Crystal & Symmetry & Case & Method & Remark & Result \\
\hline
the gas-phase dissociation TaO(NH2) → Ta(NH2) + O & - & - & B2GP-PLYP-D3(BJ)//ωB97X-D3(BJ) & not checked against measurements; spin-contaminated & BDE(0 K) 8.15 eV \\
removal of one neutral iodine atom from gaseous RuO2I⁻ to leave RuO2⁻ & - & - & ωB97M-V//ωB97X-D3(BJ) & not checked against measurements; unsure, as CCSD(T) disagrees & E_diss at 0 K 3.22 eV \\
AlEt3 adsorbed on β-Si3N4(0001) with 6.0 OH and 6.0 NH per nm² & - & 0.67 intact molecules per nm² & ωB97M-V//r2SCAN+rVV10 & not checked against measurements; counts from the monomer, though the vapour can be largely dimers; the surface is metastable, as it has a lower form & E_ads (negative for stable adsorption) -1.32 eV \\
amorphous oxide of Ga and Zn in the atomic ratio 1:1 & - & Zn atom (neighbours O at 1.91, 1.91 and 1.93 Å; nearest metal Zn at 2.91 Å; 2.23 Å from the defect) at an O vacancy (charge +1; the missing O was bonded to 2 Ga and 1 Zn; nearest metals Ga at 1.8 Å, Zn at 2.2 Å, Ga at 2.9 Å, Zn at 2.9 Å and Ga at 3.2 Å) & HSE06 on r2SCAN geometries & a learned potential made the glass; this form is never the stable one in HSE06 & s-orbital spin population in the atom's PAW sphere 0.008 electrons; spin-up minus spin-down p occupancy of the atom's PAW sphere 0.013 electrons; atomic d spin population ρ_d within the PAW radius 0.009 electrons \\
bare Ni(111) & - & ordered monolayer of the thiol C4H10S (R-SH → RS* + ½ H2, R = butyl), 3.85 molecules per nm², 1 per cell & rev-vdW-DF2 & this kind of calculation missed its lab check; such changes were mostly too negative & coating-induced work function change -1.91 eV \\
GaN & P63mc & Sn on Ga's site at the extrinsic stacking fault on (0001), charge +1 & HSE06 on r2SCAN geometries & not checked against measurements & dopant segregation energy at the site closest to the fault plane, taken from the side of the polar fault with the lower dopant energy, negative values meaning segregation is favored 0.104 eV; dopant segregation energy at the most favorable site near the fault, taken from the side of the polar fault with the lower dopant energy, negative values meaning segregation is favored 0.005 eV \\
wurtzite GaN with 33.3% Y on the cation sublattice & - & (0001) layer biaxially strained by -1%, one Ga32Y16N48 quasirandom cell, no configurational averaging & LDA & the same calculation in r2SCAN+rVV10 missed its lab check & ε_∞,⊥ 6.45; extraordinary component of the high-frequency dielectric tensor, E ∥ c 6.52 \\
the product complex of the gas-phase ligand exchange RhF6 + SiH2Cl2 → RhClF5 + SiH2ClF & - & quartet & ωB97X-D3(BJ) & - & S − S(separated reactants) at 298 K and 1 bar -146.9 J/(mol K); bond length d_F–Si of the additional bond between the two reacting species 1.87 Å; Mayer bond order of the extra fluorine–silicon bond connecting the two reactant fragments 0.56; q_Hirshfeld (first reactant fragment) -0.25 e; net spin population on the first reactant fragment 2.04 \\
gas-phase reaction Mo(EtCp)(CO)2(NO) + NH3 → Mo(NH2)(CO)2(NO) + EtCpH & - & - & PBE0-D3(BJ) & - & magnitude of the imaginary frequency at the transition state 548 cm⁻¹; transition-state N-H bond length (bond being broken) 1.575 Å; transition-state Mo-C bond length (bond being broken) 3.112 Å; forming C-H bond length in the transition state 1.200 Å; forming Mo-N bond length in the transition state 2.172 Å \\
amorphous SiO2 with 4.1 OH/nm² & - & reaction O-H* + MoCl5 → O-MoCl4* + HCl at a full inhibitor layer of HCOOH (bound by HCOOH + OH* → CHO2* + H2O; 4.1 per nm²), less one molecule per cell,, cell footprint 1.45 nm², gas pressure set to 10 Pa & transition-state theory on HSE06-D3(BJ)//r2SCAN+rVV10 & not checked against measurements; one patch of a glass that a learned potential made; the slab has a lower form; with estimated vibrations & log10 of the rate constant from the adsorbed state in s⁻¹ at 400 °C -1.0 \\
the gas-phase reaction Al(dmap)Cl2 → AlHCl2 + CH3N(CH3)CH2C(CH3)O & - & dmap: 1-dimethylamino-2-propoxide & rev-vdW-DF2//PBE0-D3(BJ) & not checked against measurements & ΔH_rxn at 298 K 291.0 kJ/mol \\
N-doped Si (Fd-3m, 9.2×10²⁰ cm⁻³, 1.85 at.% substitutional N) & - & periodically repeated neutral impurity with 3m point symmetry, at the pure host's r2SCAN lattice constants, SOC not included & HSE06 on r2SCAN geometries & not checked against measurements; another form is close in energy, and other methods may prefer it & supercell magnetic moment per dopant atom 0.99 Bohr magnetons; atom-resolved magnetic moment M(N) 0.06 Bohr magnetons; magnetic moment on the atoms neighboring N 0.24 Bohr magnetons \\
clean Co(0001) & - & ordered monolayer of the phosphonic acid C2H7O3P (R-PO(OH)2 → RPO3H* + ½ H2, R = ethyl) & r2SCAN+rVV10 on rev-vdW-DF2 geometries & this kind of calculation missed its lab check & most favourable monolayer density in terms of energy per molecule (of 3.17, 3.81 and 4.76) 4.76 molecules/nm² \\
H_i in a-Ga-Zn-O (Ga:Zn = 1:2) & - & charge state -1, H bonded to two Zn atoms (1.60 and 1.64 Å), closest O 2.41 Å away from H & r2SCAN & a learned potential made the glass; this method's wavenumbers just missed their lab check & highest H vibrational frequency in the harmonic approximation 1648 cm⁻¹; Bader charge on H -0.38 e \\
Al3Zr4 & P6/mmm, hexagonal & ideal stoichiometry & RPBE + transition-state theory with r2SCAN vibrations & the same calculation in r2SCAN missed its lab check on diffusion in compounds; leaves out a mechanism that could be faster; a lower path may exist & activation energy for net-transport (non-tracer) diffusion of whole formula units in the basal plane at 300 °C 4.41 eV; log10 of the mass-transport (not tracer) diffusion coefficient of whole formula units in cm²/s at 100 °C in the basal plane -59.5; log10 of the mass-transport (not tracer) diffusion coefficient of whole formula units in cm²/s at 300 °C in the basal plane -38.7; log10 of the mass-transport (not tracer) diffusion coefficient of whole formula units in cm²/s at 400 °C in the basal plane -33.0 \\
ZnO (hexagonal, P63mc) with 6.25% Hf occupancy on the Zn site (2.6×10²¹ cm⁻³) & - & periodic neutral impurities, r2SCAN lattice of the undoped host, spin-orbit coupling neglected & HSE06 on r2SCAN geometries & not checked against measurements & E_v(doped) − E_v(undoped) for the lowest sublevel of the split edge -0.643 eV; SW of the lowest VBM sublevel 9 %; dopant-induced energy shift of the second-lowest-lying state split from the valence-band edge 0.004 eV; spectral weight carried by the second-lowest component of the split valence band maximum 68 % \\
aqueous oxidation of the Si-Si bond of Si(SiH3)(OH)2-SiH3 (a cluster model of silicon) by H2O2 with F⁻ & - & 3 additional explicit water molecules, 1 M preassociated etchant, stepwise oxidation & ωB97M-V/C-PCM//B3LYP-D4 & this method missed its lab check; in ωB97M-V/SMD it lies below a neighboring minimum, so is no barrier from that side & G(TS1) − G(separated reactants) for Si–O bond formation with H transfer at 25 °C 49.0 kJ/mol \\
2H-moly disulfide & - & chlorine at the sulfur position (ClS) & r2SCAN+rVV10 with HSE06 band edges & a charge may not be stable; this method missed its lab check & (0/-1) charge transition level above the VBM 1.42 eV; (0/-1) charge transition level below the CBM 0.05 eV \\
bare Cu(111) & - & tetrakis(dimethylamido)hafnium adsorbed on a full inhibitor layer of acetic acid (bound by AcOH → C2H3O2* + ½ H2; 6.7 per nm²), less one molecule per cell,, 1.48 nm² cell, gas at 10 Pa & transition-state theory on r2SCAN+rVV10 & not checked against measurements; with estimated vibrations & log10 of the equilibrium fractional coverage by the intact molecule at 250 °C, ignoring reactions -7.5 \\
SiI2N(CH3)2(ads) → N(CH3)2(ads) + SiI2(ads) on Si-terminated t-WSi2(112) & - & - & rev-vdW-DF2 & this method missed its lab check & activation energy (E_a) relative to the adsorbed reactant state 0.17 eV \\
IrO(EtCp) adsorbed on Ir(111) & - & - & rev-vdW-DF2 & this method missed its lab check & E_f (vs. Ir(s), CH4(g), H2O(g), H2(g)) 6.52 eV \\
dissociative electron attachment to gas-phase CHFClBr yielding CHFBr⁻ + Cl & - & - & r2SCAN-D4//ωB97X-D3(BJ) & not checked against measurements & minimum energy thermochemically required for the reaction at 0 K 2.11 eV \\
SiMe2(NMe2)2 adsorbed on hydroxylated bixbyite Y2O3(111), with 3.1 bridging OH per nm² & - & 0.52 intact molecules per nm² & r2SCAN+rVV10 & - & E_def(surface) 0.14 eV; adsorbate preparation energy 0.59 eV; adsorbate-slab interaction energy, excluding deformation energies -1.80 eV; nonlocal correlation contribution to the adsorption energy (dispersion) -0.66 eV \\
Ta(CH3)Cl* → TaCl* + CH3* on Al-terminated Al3Ta(110) & - & - & rev-vdW-DF2 & the saddle has no imaginary mode on a rigid slab & breaking Ta-C bond distance at the TS 3.33 Å; Q_ads^TS (Bader, net) -1.54 e; zero-point vibrational energy correction to the forward reaction barrier 0.00 eV \\
CuAu-I ordered GaInAs2 & - & vacancy–hydrogen defect pair (V_As–H_i), In and Ga in alternate (001) planes (the real alloy is mostly random), charge 0, Cs symmetry, local vibrational mode: the highest of 3, mainly a stretch of Ga-H & r2SCAN & the structure may be metastable in r2SCAN & ν_anh(0→1) of the uncoupled mode 1799 cm⁻¹; first-overtone band position including anharmonicity 3518 cm⁻¹; ν_anh(0→1) with D replacing H 1297 cm⁻¹; frequency ratio r = ω_H/ω_D including anharmonicity 1.387; relative anharmonic shift from the harmonic wavenumber -4.3 % \\
isolated neutral O–S atom pair & - & head-on approach along the lowest potential curve found, at the stated c.m. energy & scalar-relativistic r2SCAN & not checked against measurements & minimum internuclear distance at a collision energy of 1000 eV 0.330 Å; minimum internuclear distance at a collision energy of 3000 eV 0.1996 Å \\
electron-impact dissociative attachment of MnO3Cl gas forming MnO2Cl and O⁻ & - & - & PBE0-D3(BJ)//ωB97X-D3(BJ) & not checked against measurements; the double hybrid and the other functionals disagree; a ground state's spin is unsure & minimum energy thermochemically required for the reaction at 0 K 1.27 eV \\
4H-carborundum & - & carbon–silicon divacancy (VC–VSi), 4H polytype, charge +1, spin 3/2, on the hexagonal site of C and the hexagonal site of Si, about C3v symmetry, nucleus: Si with 3 C at 1.86 to 1.87 Å, 3.27 Å from the atom with the most spin, mean of 3 alike & DD-PBE0 on HSE06 geometries & a state with opposed spins is lower; not HSE06's ground state & atomic spin population (Voronoi partitioning) 0.013 electrons \\
the aqueous cleavage of the Sn-O bond of Sn(OH)3-OSi(OH)3 (a cluster model of a silicate of Sn) by H2O2 (keeping its O-O bond) & - & 3 further explicit waters, etchant at 1 mol/L, a path on which the metal first binds the new group & ωB97M-V/C-PCM//B3LYP-D4 & this method missed its lab check; includes the metal's uptake of water; the metal may hold too few waters; forms with a further bridge, which can be much lower, were left out & relative Gibbs energy of the pre-reactive complex (25 °C, separated reactants as zero) -45.1 kJ/mol; relative Gibbs energy of TS1 (Sn-O formation, 25 °C, separated reactants taken as zero) -21.0 kJ/mol; free energy of intermediate 1 (bond not yet cleaved, new ligand other than water bound to the metal) at 25 °C with respect to the separated reactants -37.8 kJ/mol; ΔG(TS2, 2 H transfers) vs. separated reactants at 25 °C -5.1 kJ/mol; ΔG(separated reactants → Int2) at 25 °C, with the bond still intact and a new ligand other than water on the metal -25.0 kJ/mol; ΔG‡ for Sn-O bond cleavage via TS3 measured from the separated reactants at 25 °C 5.8 kJ/mol \\
clean NiAl(110) surface & - & surface Ni atom (bonded to 6 Al and 4 Ni, and to Cl of the adsorbate; 0.2 Å below the adsorbate-free surface's top heavy atom; one of 2 alike) beside reacted SiCl4 (split into Cl3Si (on Al and Ni) and Cl (on Al and Ni)), coverage 1.08 × 10¹⁴ cm⁻² & RPBE ΔSCF on r2SCAN+rVV10 geometries & its lab check passed, but had no case like this; other products may be lower & binding energy of the Ni 2p3/2 photoemission line (zero at the Fermi level, calibrated using one measured line) 852.45 eV; ΔBE(Ni 2p3/2) vs. the substrate peak -0.42 eV \\
reaction CH3NH* → CH3* + NH* on Si/Ti-terminated C54-TiSi2(131) (axes a < b < c) & - & - & RPBE//rev-vdW-DF2 & - & activation energy (E_a) relative to the adsorbed reactant state 1.44 eV \\
Cl at the Σ9 (114)[1-10] symmetric tilt grain boundary in bcc Mo & - & interstitial occupancy, solute areal density of 1.19×10¹⁴ cm⁻² & r2SCAN + Landauer transport & this method missed its lab check on pure metals' clean boundaries & solute-induced increase in specific grain boundary resistance 0.119 fΩ m²; Sharvin-corrected specific resistance 1.01 fΩ m²; mean electron reflectivity 55.4 %; area-normalized Landauer conductance 0.5485 ×10¹⁵ S/m² \\